First-principles data

crystal	space group	case	method	remark	substitution energy [eV]
Mg2Sr3	#127	barium dopant on a strontium site (BaSr) (4-fold site), substituted fraction x = 1/18	HSE06	-	0.02
Ir2Si	#62	aluminum dopant on a silicon site (AlSi), substituted fraction x = 1/8	r²SCAN	-	-0.30
calcium stannate	#148	iridium dopant on a calcium site (IrCa), substituted fraction x = 1/8	optB88-vdW	doubtful: it includes the strain energy of another functional's geometry	8.71
Cu3Au-type SnPt3	-	cadmium dopant on a platinum site (CdPt), substituted fraction x = 1/24	HSE06	-	0.53
Mg6SrGe2	#123	gallium dopant on a germanium site (GaGe), substituted fraction x = 1/8	HSE06	-	0.23
MgCdZn6O8	Pm	N substituting for O (site 5 of 8), 1 in 16	SevenNet-l3i5 (machine-learned potential)	-	4.35
Zn2Rh3Zr	#164	hafnium dopant on a zirconium site (HfZr), substituted fraction x = 1/6	r²SCAN+SOC	doubtful: it includes the strain energy of another functional's geometry	-0.25
AuTa4SiC2	#187	copper dopant on a gold site (CuAu), substituted fraction x = 1/4	HSE06	-	0.78
2H-barium nickelate	-	tungsten dopant on a nickel site (WNi), substituted fraction x = 1/6	r²SCAN	-	-4.82
AuCo2Te4	#141	selenium dopant on a tellurium site (SeTe), substituted fraction x = 1/16	r²SCAN	-	-0.07
Sc5Ge3	#193	silver dopant on a scandium site (AgSc) (15-fold site), substituted fraction x = 1/20	PET-OMAD-S (machine-learned potential)	-	1.61
Mg3Zn5S7Se	P3m1	Al substituting for Zn (site 5 of 5), 1 in 15	PET-OMat-S (machine-learned potential)	-	0.22
rhombohedral LAO	#167	tungsten dopant on an aluminum site (WAl), substituted fraction x = 1/8	HSE06	doubtful: it includes the strain energy of another functional's geometry	5.93
ZnSr2O3	#15	aluminum dopant on a zinc site (AlZn), substituted fraction x = 1/4	BEEF-vdW	doubtful: it includes the strain energy of another functional's geometry	-1.99
CoTa2	#140	germanium dopant on a tantalum site (GeTa), substituted fraction x = 1/16	r²SCAN+rVV10	-	0.53
Ag3BiSe4	Pmn21	Cl substituting for Se (site 1 of 3), 1 in 16	PBEsol	-	-1.15